Sn in place of one Ti atom 1.0 Å below the Si-terminated C49-TiSi2(021) surface, axes a < c < b, Sn relaxes off the site by rev-vdW-DF2 (remark: the real surface would probably be partly covered by its own adatoms; metastable, as the impurity lies lower away from the site) → vertical position of Sn above the clean surface's outermost atoms 1.09 Å, off-site displacement of Sn 2.14 Å, Sn–Si NN distance 2.77 Å, Bader net atomic charge Q(Sn) 0.42 e, max. host atom displacement 0.21 Å
Sn in place of one Si atom in the top plane of the Ni/Si-terminated NiSi(010) surface, axes b < a < c by rev-vdW-DF2 → vertical position of Sn above the clean surface's outermost atoms 0.63 Å, off-site displacement of Sn 0.71 Å, Sn–Ni NN distance 2.63 Å, Sn–Si NN distance 3.07 Å, Bader net atomic charge Q(Sn) 0.33 e, max. host atom displacement 0.09 Å
single Sn-for-Ru substitution 4.2 Å under the mixed Al–Ru termination of RuAl(110) by rev-vdW-DF2 → vertical position of Sn above the clean surface's outermost atoms -4.14 Å, off-site displacement of Sn 0.09 Å, Sn–Al NN distance 2.75 Å, Sn–Ru NN distance 2.84 Å, Bader net atomic charge Q(Sn) -0.45 e, max. host atom displacement 0.28 Å
one tin atom incorporated on the zirconium sublattice of ZrSi₂ at 4.3 Å below the silicon-terminated (021) face, axes c < a < b by rev-vdW-DF2 → vertical position of Sn above the clean surface's outermost atoms -4.30 Å, off-site displacement of Sn 0.32 Å, Sn–Si NN distance 2.72 Å, Bader net atomic charge Q(Sn) 0.39 e, max. host atom displacement 0.25 Å